First-principles data

HSE06 hybrid DFT run on ZB GaAs, substitutional lithium on the gallium site, charge-state-specific ground-state geometry finished: Ω_rel for q = -2 with EF at the valence-band maximum = -0.2 Å³, relaxation volume in charge state -2 with the Fermi level at the conduction band minimum = -37.7 Å³, dE_f/dε_∥ ((001) biaxial strain, tension positive, charge state -2, EF = E_VBM) = 1 meV/%, first derivative of the defect formation energy with respect to tensile strain, [110] uniaxial stress, q = -2, Fermi level pinned at the top of the valence band = 1 meV/%
r2SCAN meta-GGA run on interstitial K in amorphous AlN, charge q = +1, average of all cells (remark: not checked against measurements; a learned potential made the glass; a lower path may be missing) finished: migration barrier over 10 Å from the lowest-energy site = 4.52 eV
HSE06 hybrid DFT run on alpha-quartz SiO2 (P3221), substitutional iron on the silicon site, μ_tot(q = 0) = 4 μB, μ_tot(q = -1) = 5 μB, q = -1 in a metastable atomic configuration finished: mass-weighted atomic displacement between the relaxed 0 and -1 charge states = 2.87 amu^½ Å, largest shift in atomic position between the relaxed 0 and -1 charge states = 0.29 Å
transition-state theory on r2SCAN+rVV10 run on Cu2O(100) with 5.6 bridging OH per nm² (a model of copper's native oxide), reaction OH* + Hacac → acac* + H2O (Hacac = acetylacetone (enol)), 1.43 nm² cell, gas at 10 Pa (remark: this method missed its lab check on sticking probabilities) finished: Arrhenius Ea of the reaction from the adsorbed state at 250 °C = 0.66 eV, log10 of the prefactor of the reaction from the adsorbed state in s⁻¹ at 250 °C = 13.1, log10[k(250 °C)/s⁻¹] for the adsorbed precursor state reacting = 6.7, base-10 logarithm of the reverse rate coefficient in s⁻¹ at 250 °C = 10.0, log10 of the reactive uptake coefficient at 250 °C = -3.4
r2SCAN+rVV10//rev-vdW-DF2 run on reaction CoCp2* → Co(Cp)* + (Cp)* on Al/Co-terminated CoAl(110) (remark: the same calculation in rev-vdW-DF2 missed its lab check; the saddle has no imaginary mode on a rigid slab; the energy of spin polarization is rev-vdW-DF2's; DFT didn't follow the whole path; the slab's lower magnetic state isn't used) finished: ETS − E(gas-phase reactant) = -0.51 eV
B3LYP-D4/C-PCM run on second transition state in the aqueous cleavage of the Si-C bond of Si(OH)3-CH3 (a cluster model of a low-k organosilicate) by two HF, 3 further explicit waters, etchant at 1 mol/L, its parts already together, associative path; at this point: Si-C breaks and 2 H transfers finished: length of the Si–C bond to the leaving group = 2.068 Å, magnitude of the imaginary vibrational frequency = 1058 cm^-1
transition-state theory on rev-vdW-DF2//r2SCAN+rVV10 run on β-Si3N4(0001) with 6.0 × 10¹⁴ cm⁻² OH and 6.0 × 10¹⁴ cm⁻² NH, MoCl5 adsorbed on a full inhibitor layer of (dimethylamino)trimethylsilane (bound by SiMe3(NMe2) + H* → SiC3H9* + C2H7N; 2.0 per nm²), less one molecule per cell,, 1.50 nm² slab cell, gas phase at 10 Pa (remark: not checked against measurements; the slab has a lower form; with estimated vibrations) finished: log10(equilibrium coverage) of the molecularly adsorbed species at 400 °C, as a fraction of sites and with reactions neglected = -4.9
ωB97M-V/C-PCM//B3LYP-D4 run on the aqueous cleavage of the Si-C bond of Si(OH)3-CH2SiH3 (a cluster model of SiC or SiCO) by HF2⁻, no further explicit waters, etchant at 1 mol/L, associative path (remark: this method missed its lab check; B3LYP-D4 and ωB97M-V disagree, so the saddle may be misplaced; with so few waters the separated reactants lie too high, so the etchant seems too reactive) finished: Gibbs energy of activation at 25 °C taken as the largest increase from the reactants or any preceding minimum = 124.1 kJ mol⁻¹, log₁₀(k_TST/s⁻¹) per bond (25 °C, [etchant] = 1 M) = -8.9
PBEsol on HSE06 geometries run on β-Ga2O3 (C2/m), gallium-site vacancy, charge -2, spin 1/2, on the Ga site with 4 O at a mean 1.84 Å, about Cs symmetry, nucleus: Ga with 6 O at 1.92 to 2.05 Å, part of the defect, 3.64 Å from the atom with the most spin (remark: the state is in doubt) finished: ⁶⁹Ga quadrupole coupling constant = 15.4 MHz, net unpaired spin inside the atomic Voronoi polyhedron = -0.001 electrons
DFT (PBEsol) run on V (Im-3m) (remark: not checked against measurements) finished: areal ballistic conductance for transport normal to the (001) plane = 2.28 ×10¹⁵ S/m², areal ballistic conductance for transport normal to the (110) plane = 2.20 ×10¹⁵ S/m², areal ballistic conductance for transport normal to the (111) plane = 2.20 ×10¹⁵ S/m², mean ballistic G/A, averaged over all planes = 2.22 ×10¹⁵ S/m²
rev-vdW-DF2//r2SCAN+rVV10 run on hydroxylated monoclinic HfO2(-111), with 2.3 terminal OH and 2.3 bridging OH per nm², reaction SiMe3(NMe2) → SiMe3* + NMe2* (with further changes of bonds; SiMe3(NMe2) = (dimethylamino)trimethylsilane), 1.31 nm² cell (remark: not checked against measurements; other bonds change too) finished: final-state energy with products adsorbed, relative to reactants at infinite separation = -2.23 eV
LAK on r2SCAN geometries run on amorphous In-Zn oxide (In:Zn = 1:3), O atom (bonded to 1 In and 3 Zn; 3.98 Å from the defect) at interstitial H (charge -1; as a hydroxyl; nearest metals Zn at 2.6 Å, In at 2.7 Å, In at 2.8 Å, Zn at 2.9 Å and Zn at 2.9 Å) (remark: such values missed their lab check; a learned potential made the glass; it may ionize in a larger cell; metals trap two of the electrons, and in HSE06 such forms are almost never as stable as charge +1) finished: NQCC C_Q for ¹⁷O = -1.75 MHz
r2SCAN on r2SCAN+rVV10 geometries run on OSG (SiCOH) with one methyl group per Si atom (modeled as Si22C22O33H66), one CO2 molecule (remark: not checked against measurements; the glass is a bond-switching model; in some cells a lower path may be missing, or one of the path's saddles is unconfirmed, so the barrier may be too low, or the gas only turns or shifts at the saddle) finished: 5-cell median of the bottleneck energy on the easiest permeation path through the glass, relative to the permeant in vacuum = 0.31 eV, activation energy for diffusion, from the most stable site to the top of the easiest path through the glass (median of 5 cells) = 0.42 eV
ωB97M-V/SMD//B3LYP-D4 run on reaction of HBr with In(OH)2(H2O)–NH2 (model compound for InN) that cleaves the In–N linkage in aqueous solution, pathway with the new ligand coordinating to the metal first, 3 additional explicit waters, preformed etchant complex at 1 mol/L (remark: this method missed its lab check; the change with temperature is unreliable; the metal has fewer neighbors than in many solids, so may react far more easily than its film; the metal may hold too few waters; ωB97M-V's barriers on metals are below measured ones) finished: Gibbs energy of activation at 80 °C taken as the largest increase from the reactants or any preceding minimum = 39.9 kJ mol⁻¹, log₁₀(k_TST/s⁻¹) per bond (80 °C, [preassociated etchant] = 1 M) = 7.0
HSE06 (relaxed in HSE06) run on an interstitial O2 molecule in amorphous InGaZnO4 (cooled at 3 K/ps), at a site beside a void where it rests at charge 0 as a triplet O2 molecule, with O bonded to In at 2.58 Å, and O bonded to no metal (remark: a learned potential made the glass; not checked against measurements, and a related check on crystals missed; one site in one model) finished: defect correlation energy U_eff = 0.29 eV
RPBE//rev-vdW-DF2 run on reaction Ru(cymene)* + O* → Ru* + cyclo[C(CH(CH3)2)CHCHC(CH3)(O)CHCH]* on Ru(10-15), cymene: p-cymene (remark: this method puts whole depositions too far uphill) finished: reaction energy relative to isolated adsorbed species, without coadsorbate interactions = 1.68 eV
r2SCAN+rVV10//rev-vdW-DF2 run on elementary step SiClI* + * → SiI* + Cl* on tetragonal MoSi2(112) with Si termination (remark: not checked against measurements; the surface itself rearranges) finished: reaction energy relative to isolated adsorbed species, without coadsorbate interactions = -0.36 eV
B2GP-PLYP-D3(BJ)//ωB97X-D3(BJ) run on dissociation of an isolated CH2FI molecule into CH2F and I⁻ upon capture of a free electron (remark: not checked against measurements) finished: thermochemical reaction threshold ΔE(0 K) = -0.74 eV
PBE0-D3(BJ)//ωB97X-D3(BJ) run on dissociation of CaF2 into CaF and F in the gas phase (remark: not checked against measurements) finished: bond dissociation energy at 0 K = 5.82 eV
harmonic transition-state theory on rev-vdW-DF2 run on CH2CH* dissociation to C2H2* + H* at the (111) surface of molybdenum (remark: this method missed its lab check on barriers) finished: log10(k1/s⁻¹), forward step, T = 200 °C = 12.3, log10(k1/s⁻¹), forward step, T = 300 °C = 12.4, log10(k1/s⁻¹), forward step, T = 400 °C = 12.5, 300 °C reverse rate constant per site at unit coverages, log10(k/s⁻¹) = 3.9
scalar-relativistic MP2 run on isolated neutral Li–Cs diatomic system, lowest state found, referenced to the free atoms (remark: not checked against measurements; less sure, as one determinant describes the pair poorly) finished: interatomic potential at 2 Å = 2.557 eV, interatomic potential at 2.2 Å = 1.626 eV, interatomic potential at 2.4 Å = 1.007 eV
LAK on r2SCAN geometries run on β-Ga2O3 (C2/m) with Sn on 8.33% of the Ga sites (3.2×10²¹ cm⁻³), periodic array of neutral dopants, site beside 6 O, at the undoped r2SCAN lattice, site symmetry m, no spin-orbit coupling (remark: not checked against measurements) finished: dopant-induced VB edge shift (host-core reference) = -0.131 eV, spectral weight retained by the valence band edge = 94 %, Sn share of the VB edge = 0.2 %, doping-induced conduction band edge shift (aligned at the host cores) = -0.257 eV, spectral weight retained by the conduction band edge = 98 %, Sn contribution to the conduction band minimum = 9.6 %
r2SCAN ΔSCF on HSE06 geometries run on HfO2 on (001) Si with a nitrided SiO2 IL, O atom (bonded to 2 Hf at 1.90 to 1.94 Å with an angle of 159°; 1.0 Å into the amorphous HfO2 from the SiO2/HfO2 interface nearest the channel's lower face) in a stack (remark: atoms' shifts narrowly missed their lab check; one small model of the interface; includes this model's interface dipole) finished: O 1s binding energy shift with respect to the average peak position within the amorphous SiO2 on the upper surface of the channel = -1.61 eV
PBEsol (partly with r2SCAN force constants) + T-matrix and Boltzmann transport run on zinc blende BP, substitutional sulfur on the phosphorus site, charge state +1, free-carrier scattering neglected, defect concentration 1 × 10²⁰ cm⁻³, T = 300 K, RTA (remark: the same calculation in r2SCAN missed its lab check on dopants that give free carriers) finished: frequency at which the cumulative κL reaches 50% of its total = 5.3 THz, MFP below which phonons contribute 50% of the lattice thermal conductivity = 680 nm